Y [P63/mmc], cleavage on the (10-10) plane, cut between atomic planes 2.13 Å apart by DFT-r2SCAN (remark: a lower, probably false magnetic state was set aside) => rigid separation energy (at a rigid opening of 1.4 Å) 1.002 J/m², rigid separation energy (at a rigid opening of 1.9 Å) 1.384 J/m², rigid separation energy (at a rigid opening of 2.6 Å) 1.754 J/m², rigid separation energy (at a rigid opening of 3.6 Å) 2.014 J/m², rigid separation energy (rigidly separated, far apart) 2.151 J/m²
diamond (carbon), interstitial N, charge state 0, C_2v symmetry by HSE06 at r2SCAN's lattice => bond length N-C (the shortest at the defect) 1.269 Å
exchange reaction WBr5(g) + AlH(CH3)2(g) → WHBr4(g) + Al(CH3)2Br(g) by ωB97X-D3(BJ) => reaction entropy at 298 K and 1 bar 9.8 J/(mol K), zero-point contribution to the reaction enthalpy 6.1 kJ/mol
gas-phase formation of Si(CH$_2$CH$_3$)$_2$(CH$_3$)$_2$ and Zn(C$_2$H$_5$)(CH$_3$) from Si(CH$_2$CH$_3$)(CH$_3$)$_3$ and Zn(C$_2$H$_5$)$_2$ via ligand exchange by transition-state theory with Eckart tunneling on ωB97M-V//ωB97X-D3(BJ) (remark: not checked against measurements) => log10 of the rate constant in cm³ molecule⁻¹ s⁻¹ (100 °C, high-pressure limit) -45.8, log10 of the rate constant in cm³ molecule⁻¹ s⁻¹ (200 °C, high-pressure limit) -39.7, log10 of the rate constant in cm³ molecule⁻¹ s⁻¹ (300 °C, high-pressure limit) -35.7, log10 of the rate constant in cm³ molecule⁻¹ s⁻¹ (400 °C, high-pressure limit) -32.8
gas-phase dissociative ionization e⁻ + AsH2(SMe) → AsH2 + SMe⁺ (rearranged) + 2 e⁻ by B2GP-PLYP-D3(BJ)//ωB97X-D3(BJ) (remark: not checked against measurements) => thermochemical threshold energy at 0 K 10.32 eV
ordered Hf$_{0.5}$Zr$_{0.5}$O$_2$ [#4], Rh dopant on a Hf site, alloy with an ordered atomic arrangement by DFT-r2SCAN (remark: the spin is unsure) => unpaired electrons (charge -3) 0.0, unpaired electrons (charge -5) 0.0, local moment on the Rh atom (charge +3, in its PAW sphere) 0.60 μB, local moment on the Rh atom (charge +2, in its PAW sphere) 1.37 μB, local moment on the Rh atom (charge +1, in its PAW sphere) 1.10 μB, local moment on the Rh atom (charge 0, in its PAW sphere) 0.67 μB
reaction CH* → C* + H* on Si-terminated tetragonal WSi2(112) precovered with 12.1 O per nm², surface cell area 1.24 nm² by harmonic transition-state theory on RPBE//rev-vdW-DF2 (remark: the surface itself rearranges; the layer rearranges into a higher form than its reference, and a lower one may exist; may include a further rebuilding of the surface) => log10 of the forward rate constant in s⁻¹ (200 °C) 5.2, log10 of the forward rate constant in s⁻¹ (300 °C) 6.7, log10 of the forward rate constant in s⁻¹ (400 °C) 7.7, log10 of the backward rate constant in s⁻¹ (300 °C, per site at unit coverages) 11.0
amorphous InGaZnO_x (In/Ga/Zn molar ratio 1/4/1), Ga atom (bonded to 4 O; 3.05 Å from the defect) at an O vacancy with one H 2.5 Å away (charge +1; as H on metal; the missing O was bonded to 3 Ga; the metals nearest to the vacant site are Ga at 1.8 Å, Ga at 2.2 Å, Ga at 2.3 Å, Zn at 2.8 Å and Ga at 3.1 Å) by HSE06 on r2SCAN geometries (remark: such values missed their lab check; a learned potential made the glass) => quadrupole coupling C_Q of ⁷¹Ga -14.7 MHz
amorphous Ga-Zn oxide (Ga:Zn = 2:1), O atom (bonded to 2 Ga and 1 Zn; 3.97 Å from the defect) at interstitial H (charge +1; as a hydroxyl; nearest metals Ga at 2.3 Å, Ga at 2.4 Å, Ga at 2.6 Å, Ga at 3.3 Å and Ga at 3.3 Å) by HSE06 on r2SCAN geometries (remark: such values missed their lab check; a learned potential made the glass) => quadrupole coupling C_Q of ¹⁷O 4.97 MHz
beta-gallium sesquioxide, complex of a C dopant on an O site and a Si dopant on a Ga site, charge 0, spin 1/2, on the Ga site with 4 O at a mean 1.84 Å and the O site with 3 Ga at a mean 1.87 Å, about C1 symmetry, nucleus: O with 1 Si at 1.67 Å and 2 Ga at 2.01 to 2.06 Å, 2.8 Å from the atom with the most spin by r2SCAN on HSE06 geometries (remark: in a test radical the isotropic part was over 25% off the all-electron value) => isotropic ¹⁷O hyperfine coupling a -10.0 MHz, axial ¹⁷O hyperfine coupling b (A∥ = a + 2b) -4.21 MHz
alpha-aluminum(III) oxide [#167], complex of a Cl dopant on an O site and a Ge dopant on an Al site, minimum-energy configuration at every charge state by DFT-HSE06 (remark: not checked against measurements) => change in formation energy at a hydrostatic volume change of -1.5% (charge 0) 534 meV, change in formation energy at a hydrostatic volume change of +1.5% (charge 0) -525 meV, change in formation energy at -2% biaxial strain in the (001) plane (charge 0) 1289 meV, change in formation energy at +2% biaxial strain in the (001) plane (charge 0) -1253 meV, change in formation energy at -1% strain under uniaxial stress along [100] in the most favourable orientation (charge 0) 189 meV, change in formation energy at +1% strain under uniaxial stress along [100] in the most favourable orientation (charge 0) -250 meV
gas-phase oxidative addition Pt(acac)2 + N2H4 → Pt(acac)2(NH2)2, acac: acetylacetonate by PW6B95-D3(BJ)//ωB97X-D3(BJ) (remark: the same calculation in ωB97M-V missed its lab check on activation energies; spin-contaminated) => activation enthalpy at 298 K (from separated reactants, singlet path) 230.9 kJ/mol
amorphous In-Ga oxide (In:Ga = 2:1), O atom (bonded to 1 In and 2 Ga; 2.75 Å from the defect) at interstitial H (charge +1; as a hydroxyl; nearest metals In at 2.4 Å, In at 2.4 Å, In at 3.0 Å, Ga at 3.1 Å and Ga at 3.1 Å) by LAK on r2SCAN geometries (remark: such values missed their lab check; a learned potential made the glass) => quadrupole coupling C_Q of ¹⁷O 5.57 MHz
nitrogen substituting for oxygen near the interface of amorphous Al$_2$O$_3$ on amorphous InGaZn$_4$O$_7$, within a-Al$_2$O$_3$, 2.3 Å beyond interface 1, first shell of 4 Al by DFT-HSE06 (remark: one site in one model; a metastable level; includes a wider rearrangement of the stack; not converged with the cell's size; its depth differs with its charge; this method missed its lab check; includes rebonding) => vertical level above valence band of amorphous InGaZn4O7 (charge +1 to +2) -0.14 eV, relaxation energy after the vertical transition (charge +1 to +2) 1.69 eV, mass-weighted displacement ΔQ between the charge states (+2/+1) 12.2 amu^½ Å
zinc-blende aluminium arsenide [#216], vanadium dopant on an Al site, minimum-energy configuration at every charge state by DFT-HSE06 (remark: not checked against measurements) => relaxation volume (charge 0) 2.5 Å³, slope of the formation energy with tensile biaxial strain in the (001) plane (charge 0) -12 meV/%, slope of the formation energy with tensile strain under uniaxial stress along [110] (charge 0) -6 meV/%
amorphous InGaZnO_x (In/Ga/Zn molar ratio 1/2/1), O atom (bonded to 2 Ga and 1 Zn; 3.23 Å from the defect) at an O vacancy holding two H (charge +2; as one H on metal and a hydroxyl; the missing O was bonded to 2 Ga and 1 Zn; nearest metals Ga at 1.6 Å, Zn at 2.7 Å, Ga at 2.8 Å, Ga at 2.8 Å and Ga at 3.1 Å) by HSE06 on r2SCAN geometries (remark: such values missed their lab check; a learned potential made the glass) => quadrupole coupling C_Q of ¹⁷O 5.59 MHz
reaction Ti(CH3)2Cp2(g) + Si2H6(g) → TiSi2(s) + 2 CpH(g) + 1/2 C2H4(g) + 2 H2(g) + CH4(g) by RPBE//rev-vdW-DF2 (remark: this method missed its lab check, putting depositions too far uphill) => electronic reaction energy -0.80 eV, reaction free energy with each gas at 1 bar (200 °C) -2.93 eV, reaction free energy with each gas at 1 bar (300 °C) -3.36 eV, reaction free energy with each gas at 1 bar (400 °C) -3.79 eV
gallium zinc oxide (amorphous, 1 Ga per 2 Zn), O atom (bonded to 1 Ga and 3 Zn; 3.54 Å from the defect) at an O vacancy holding one H (charge -1; as H on metal; the missing O was bonded to 1 Ga and 3 Zn; nearest metals Zn at 1.8 Å, Zn at 1.9 Å, Zn at 1.9 Å, Ga at 2.3 Å and Zn at 3.2 Å) by LAK on r2SCAN geometries (remark: such values missed their lab check; a learned potential made the glass; metals trap two of the electrons, and in HSE06 such forms are almost never as stable as charge +1) => quadrupole coupling C_Q of ¹⁷O -2.15 MHz
reaction Zr(CH3)2(Cp)* → Zr(CH3)(Cp)* + CH3* on Al-terminated D023-ZrAl3(110) by rev-vdW-DF2 => Zr-C distance in the transition state (breaking bond) 3.15 Å, magnitude of the transition state's imaginary frequency (rigid slab) 109 cm-1, net Bader charge on the adsorbate in the transition state -0.60 e, zero-point correction to the forward barrier -0.02 eV
indium gallium oxide (amorphous, 3 In per 1 Ga), O atom (bonded to 2 In and 2 Ga; 2.93 Å from the defect) at an O vacancy with one H 2.6 Å away (charge -1; as H on metal; the missing O was bonded to 3 In; the metals nearest to the vacant site are In at 1.6 Å, In at 2.2 Å, In at 2.5 Å, In at 2.8 Å and Ga at 3.0 Å) by LAK on r2SCAN geometries (remark: such values missed their lab check; a learned potential made the glass; it may ionize in a larger cell; metals trap two of the electrons, and in HSE06 such forms are almost never as stable as charge +1) => quadrupole coupling C_Q of ¹⁷O 3.16 MHz
hydroxylated monoclinic ZrO2(-111), with 2.3 terminal OH, 2.3 bridging OH and 2.3 H2O per nm², C atom (in C2H5Zn; bonded to 2 H, C and Zn) of the adsorbed product of the step O-H* + ZnEt2 → O-ZnEt* + C2H6, coverage 0.75 per nm² by r2SCAN on r2SCAN+rVV10 geometries (remark: the product may have lower forms) => Bader charge of C (ground state) -0.27 e, Bader charge of C (with the core hole, counting its charge) -1.12 e, adsorbate's gain of Bader electrons with the core hole (which overstates the charge transfer) 0.19
interstitial O near the SiO$_2$/4H-SiC interfaces on both polar faces, depth 5.0 Å in the amorphous SiO$_2$ from interface 2 with the C-face (000$\bar{1}$) 4H-SiC, bonds to 2 Si when charged 0, to 2 Si when charged -2 by DFT-HSE06 (remark: one site in one model; its depth differs with its charge; this method missed its lab check) => transition level above valence band of 4H-SiC (0/-1) 2.02 eV, transition level below conduction band of 4H-SiC (0/-1) 1.11 eV, transition level above valence band of amorphous SiO2 (0/-1) 4.19 eV, transition level below conduction band of amorphous SiO2 (0/-1) 3.28 eV
a-InGaZnO$_4$ terminated by OH at an areal density of 6.9 nm⁻², band of the Ga-O stretch of OH bonded to Ga (the higher in wavenumber of 2 such; one mode per cell) at the reacting site before the step O-H* + MoO2Cl2 → O-MoO2Cl* + HCl, cell area 1.2 nm² by DFT-PBEsol (remark: one small patch, and a learned potential made the glass) => mean length of the stretching bonds 1.785 Å
amorphous In-Ga-Zn oxide (In:Ga:Zn = 3:2:1), O atom (bonded to 2 In and 1 Ga; 3.22 Å from the defect) at interstitial H (charge +1; as a hydroxyl; nearest metals Ga at 2.4 Å, Ga at 2.6 Å, Ga at 2.6 Å, In at 2.6 Å and In at 2.9 Å) by HSE06 on r2SCAN geometries (remark: such values missed their lab check; a learned potential made the glass) => quadrupole coupling C_Q of ¹⁷O 5.16 MHz